clean Si(001)-2×1, reaction Si2H6(g) → Si2H5* + H* (dissociative adsorption) at the two atoms of one dimer (bare Si and bare Si), 2.36 nm² cell by RPBE//r²SCAN+rVV10 (remark: r2SCAN+rVV10 missed its lab check on barriers) -> barrier height referenced to the adsorbed state 0.18 eV, transition-state energy relative to the separated reactants 0.31 eV, backward reaction barrier 1.90 eV, overall barrier height, largest energy difference between any state and a later, higher one 0.31 eV
α-cristobalite SiO2(101) with 4.9 single silanols per nm², reaction O-Hf(NEtMe)3* + H2 → O-HfH(NEtMe)2* + HNEtMe (co-reactant's ligand exchange; following O-H* + Hf(NEtMe)4 → O-Hf(NEtMe)3* + HNEtMe; the grafted Hf is bonded to one O and one OH of the surface), 1.63 nm² cell by rev-vdW-DF2//r²SCAN+rVV10 (remark: r2SCAN+rVV10 missed its lab check on barriers; a lower path may exist) -> barrier height referenced to the adsorbed state 1.10 eV, transition-state energy relative to the separated reactants 1.00 eV, Eb,rev referenced to the adsorbed products 0.62 eV, ΔE‡_overall, largest rise from any state to a subsequent one, desorption step included 1.15 eV